DFT results

crystal & symmetry & case & theory & result \\
\hline
SmCo2B2 & C2/c & - & DFT-r2SCAN & energy of formation -0.39 eV/atom \\
tetragonal Pt2ZnGa & No. 123 & - & DFT-r2SCAN & volume 14.4 Å³/atom \\
hexagonal SrSi4O9 & No. 188 & - & DFT-r2SCAN & volume 11.9 Å³/atom \\
orthorhombic cesium stannate (Cs2SnO3) & No. 63 & (110) face & DFT-r2SCAN & surface energy 0.33 J/m2 \\
tetragonal NiPt2Zn & No. 123 & - & DFT-PBE & energy of formation -0.31 eV/atom \\
cubic TaTc2As & No. 225 & - & DFT-r2SCAN & density 12.59 g/cm³; cohesive energy 6.06 eV/atom; states at Fermi level 0.208 per eV per atom \\
rhombohedral RbKBi2O6 & No. 146 & gap: HSE06, wavelength: 589, thickness: 500 & DFT-r2SCAN & calculated Kane energy of the transition across the least direct gap 0.03 eV \\
monoclinic niobium oxydibromide (NbOBr2) & No. 5 & - & r2SCAN+rVV10 & volume 22.8 Å³/atom \\
hexagonal Mg3Au & No. 194 & (10-10) face & DFT-r2SCAN & surface energy 0.94 J/m2 \\
orthorhombic AlB & No. 63 & - & DFT-r2SCAN & density 3.17 g/cm³; energy above competing phases 188 meV/atom; cohesive energy 4.75 eV/atom; states at Fermi level 0.28 per eV per atom \\
tetragonal Re5Ga4Si6 & No. 85 & - & DFT-r2SCAN & net moment 0.00 μB/atom \\
HfRu (B2) at Ru richness 0.9 & - & - & PBE surface energies in the Wulff construction & share of {100} facets 0.0527 %; share of the leading facets 52.4 % \\